Computed values

Within harmonic transition-state theory on r2SCAN+rVV10//rev-vdW-DF2, the cleavage of the N,N'-dimethylacetamidinate ligand from adsorbed AlH(Me-amd) on Al/Ru-terminated RuAl(110) (both fragments remaining adsorbed) (Me-amd: N,N'-dimethylacetamidinate) (remark: the same calculation in rev-vdW-DF2 missed its lab check on barriers; only an estimate, as no saddle converged; the slab's lower magnetic state isn't used) is found to have a log10 of the forward rate constant in s⁻¹ (200 °C) of -0.2, a log10 of the forward rate constant in s⁻¹ (300 °C) of 1.7, a log10 of the forward rate constant in s⁻¹ (400 °C) of 3.0 and a log10 of the backward rate constant in s⁻¹ (300 °C, per site at unit coverages) of 9.6.
Within harmonic transition-state theory on RPBE//rev-vdW-DF2, the surface reaction HCOOH* → CHOH* + O* on the (111) face of rhodium at an initial methylcyclopentadienyl (MeCp) coverage of 1.9 nm⁻² (cell cross-section 1.57 nm^2) (remark: the reactant is unbound in this method, so this means little) is found to have a log10 of the forward rate constant in s⁻¹ (200 °C) of 0.6, a log10 of the forward rate constant in s⁻¹ (300 °C) of 2.7 and a log10 of the forward rate constant in s⁻¹ (400 °C) of 4.1.
the reaction Ni(iPr-amd)2* → Ni(CH3CH(CH3)NC(CH3)NC(CH3)CH3)(iPr-amd)* + H* on Al-terminated Ni2Al3(10-11) (iPr-amd: N,N'-diisopropylacetamidinate) was studied in harmonic transition-state theory on optB88-vdW//rev-vdW-DF2 (remark: the same calculation in rev-vdW-DF2 missed its lab check on barriers; the barrier may be far too high, as the path may not begin at the reactant's lowest pose), where its log10 of the forward rate constant in s⁻¹ (200 °C) equals -1.4, its log10 of the forward rate constant in s⁻¹ (300 °C) equals 1.1, its log10 of the forward rate constant in s⁻¹ (400 °C) equals 3.0, its log10 of the backward rate constant in s⁻¹ (300 °C, per site at unit coverages) equals -2.0 and its log10 of the reaction probability per collision from the gas (300 °C) equals 0.0.
Within harmonic transition-state theory on rev-vdW-DF2, the reaction CH3CH2I* → CH2CH2I* + H* on Mo(110) precovered with 10.7 O per nm² (1.12 nm² cell) (remark: this method missed its lab check on clean surfaces' barriers; the layer has a lower arrangement that the search missed; the barrier may be too high, as the path starts above the reactants' lowest state; the layer rearranges into a higher form than its reference, and a lower one may exist; further bonds break past the saddle) is found to have a log10 of the forward rate constant in s⁻¹ (200 °C) of 0.6, a log10 of the forward rate constant in s⁻¹ (300 °C) of 2.6 and a log10 of the forward rate constant in s⁻¹ (400 °C) of 3.9.
the reaction SiH3N(CH3)2* → SiH2N(CH3)2* + H* on Si-terminated NiSi2(111) precovered with 7.8 CO per nm² (cell cross-section 1.15 nm^2) was studied in harmonic transition-state theory on r2SCAN+rVV10//rev-vdW-DF2 (remark: the same calculation in rev-vdW-DF2 missed its lab check on clean surfaces' barriers; the surface itself rearranges; an adsorbed state may be short-lived; the layer has a lower arrangement that the search missed; the layer is metastable; may be too fast, as any rise to the separated fragments isn't counted), where its log10 of the forward rate constant in s⁻¹ (200 °C) equals 4.8, its log10 of the forward rate constant in s⁻¹ (300 °C) equals 6.2 and its log10 of the forward rate constant in s⁻¹ (400 °C) equals 7.2.
Within harmonic transition-state theory on r2SCAN+rVV10//rev-vdW-DF2, CC(O)CO* dissociation to CC(C)O* + O* at the (100) surface of iridium (remark: the same calculation in rev-vdW-DF2 missed its lab check on barriers) is found to have a log10 of the forward rate constant in s⁻¹ (200 °C) of -0.6, a log10 of the forward rate constant in s⁻¹ (300 °C) of 1.6, a log10 of the forward rate constant in s⁻¹ (400 °C) of 3.1 and a log10 of the backward rate constant in s⁻¹ (300 °C, per site at unit coverages) of 4.8.
Within harmonic transition-state theory on optB88-vdW//rev-vdW-DF2, the reaction Ru(acac)3* → Ru(acac)2* + acac* on Ru(0001) precovered with 5.0 CH3 per nm² (1.59 nm² cell, acac: acetylacetonate) (remark: the same calculation in rev-vdW-DF2 missed its lab check on clean surfaces' barriers; the barrier may be too high, as the path starts above the reactants' lowest state; a lower path may have been missed; may be too fast, as any rise to the separated fragments isn't counted) is found to have a log10 of the forward rate constant in s⁻¹ (200 °C) of -4.4, a log10 of the forward rate constant in s⁻¹ (300 °C) of -1.0, a log10 of the forward rate constant in s⁻¹ (400 °C) of 1.4 and a log10 of the reaction probability per collision from the gas (300 °C, if the layer doesn't block it) of -10.6.
Within harmonic transition-state theory on r2SCAN+rVV10//rev-vdW-DF2, ZrCpCl3* + AlCl2* → ZrCpCl2* + AlCl3* on Al-terminated D0_23-ZrAl3(110) (remark: the same calculation in rev-vdW-DF2 missed its lab check on barriers; no saddle was found on the path) is found to have a log10 of the forward rate constant in s⁻¹ (200 °C, per site at unit coverages) of 11.9, a log10 of the forward rate constant in s⁻¹ (300 °C, per site at unit coverages) of 12.1, a log10 of the forward rate constant in s⁻¹ (400 °C, per site at unit coverages) of 12.3 and a log10 of the backward rate constant in s⁻¹ (300 °C, per site at unit coverages) of 7.5.